Calculated properties

Ba2ZrSe2S2 [I4/mmm], evaluated at temperature T = 300 K | r2SCAN+rVV10 | cubic force at classical thermal amplitudes (% of harmonic): 18 | percentage share of four-phonon interactions in the scattering of heat-conducting phonons: 18 | Wigner coherence term as a percentage of total κL: 11
LaScTeO6 [P-31c], evaluated at temperature T = 300 K | r²SCAN | cubic force at classical thermal amplitudes (% of harmonic): 14 | percentage share of four-phonon interactions in the scattering of heat-conducting phonons: 4 | Wigner coherence term as a percentage of total κL: 5
Ba3Ir2O9 [R-3c], evaluated at temperature T = 300 K | r²SCAN | cubic force at classical thermal amplitudes (% of harmonic): 17 | percentage share of four-phonon interactions in the scattering of heat-conducting phonons: 11 | Wigner coherence term as a percentage of total κL: 11
alpha-ZnP2O6 [C2/c], evaluated at temperature T = 600 K | r²SCAN | cubic force at classical thermal amplitudes (% of harmonic): 19 | percentage share of four-phonon interactions in the scattering of heat-conducting phonons: 25 | Wigner coherence term as a percentage of total κL: 24
Ca2ZnAsP [Cmc2_1], evaluated at temperature T = 600 K | r²SCAN | cubic force at classical thermal amplitudes (% of harmonic): 27 | percentage share of four-phonon interactions in the scattering of heat-conducting phonons: 11 | Wigner coherence term as a percentage of total κL: 16
xenotime-type HoAsO4, evaluated at temperature T = 600 K | r²SCAN | cubic force at classical thermal amplitudes (% of harmonic): 20 | percentage share of four-phonon interactions in the scattering of heat-conducting phonons: 9 | Wigner coherence term as a percentage of total κL: 8
CuMgCoF6 [C2/c], at 600 K | r2SCAN+U | cubic force at classical thermal amplitudes (% of harmonic): 29 | percentage share of four-phonon interactions in the scattering of heat-conducting phonons: 15 | Wigner coherence term as a percentage of total κL: 42
C5A3 (Ca5Al6O14), evaluated at temperature T = 600 K | r²SCAN | cubic force at classical thermal amplitudes (% of harmonic): 21 | percentage share of four-phonon interactions in the scattering of heat-conducting phonons: 16 | Wigner coherence term as a percentage of total κL: 53